the aqueous cleavage of the Si-Si bond of Si(SiH3)(OH)2-SiH3 (a cluster model of silicon) by H3PO4, 3 further explicit waters, etchant at 1 mol/L, direct path with no adduct
functional: r2SCAN-D4/SMD//B3LYP-D4
remark: this method missed its lab check; the change with temperature is unreliable
log10 of the Eyring rate per bond in s⁻¹ (80 °C, 1 mol/L of etchant): -1.6
log10 of the Eyring rate per bond in s⁻¹ (160 °C, 1 mol/L of etchant): -1.0

bare Mo(110), surface Mo atom (bonded to 10 Mo, and to C and W of the adsorbate; level with the adsorbate-free surface's top heavy atom) beside the adsorbed product of the step W(CO)6 → W(CO)5* + CO*, coverage 0.89 per nm²
functional: PBEsol ΔSCF on r2SCAN+rVV10 geometries
remark: its lab check passed, but had no case like this; the product may have lower forms
core-level Mo 3d5/2 binding energy (from the Fermi level, calibrated to one measured line): 227.68 eV
core-level Mo 3d5/2 binding-energy shift (relative to the substrate's own line): -0.22 eV

Ga2O3 (amorphous), Ga atom (bonded to 4 O and 1 H; to 4 O without the defect; 1.65 Å from the defect) at interstitial H (charge -1; as H on metal; nearest metals Ga at 1.6 Å, Ga at 1.7 Å, Ga at 2.5 Å, Ga at 2.6 Å and Ga at 3.2 Å)
functional: r²SCAN
remark: such values missed their lab check; a learned potential made the glass; usually not the lowest form at this charge
quadrupole coupling C_Q of ⁷¹Ga: -16.1 MHz
field-gradient asymmetry η: 0.84

one F atom replacing one O atom in amorphous In-Ga-Zn oxide (In:Ga:Zn atomic ratio 2:1:1), O site, d(In–O) = 2.02, 2.06, 2.12 Å in the defect-free cell, E_F = E_CBM, chemical potentials from ½F2 and ½O2
functional: HSE
remark: a learned potential made the glass; not checked against measurements; one site in one model
formation energy (charge +1): -1.47 eV